First-principles data

Task: estimate the DFT (r2SCAN) result for La5ZnGe2 in I4/mcm.
Answer: volume 29.4 Å^3/atom

Task: estimate the DFT (r2SCAN) result for Nb3V in Cmcm.
Answer: volume 17.2 Å^3/atom

Task: estimate the DFT (r2SCAN) result for HfFeAl4 in Pmma.
Answer: volume 15.6 Å^3/atom

Task: estimate the DFT (r2SCAN) result for Zr2Rh4Zn3 in C2/m.
Answer: volume 15.3 Å^3/atom

Q: What does r2SCAN+U+rVV10 give for Na2MnI5 in Cm?
A: The volume is 37.4 Å^3/atom.

Q: What does DFT (r2SCAN) give for TaNb4Mn5 in P4/mmm?
A: The volume is 14.2 Å^3/atom.

Task: estimate the DFT (r2SCAN) result for TaV5Cr6 in Cmmm.
Answer: volume 13.2 Å^3/atom

Task: estimate the r2SCAN+rVV10 result for C26H19N3O6 in C2.
Answer: volume 9.9 Å^3/atom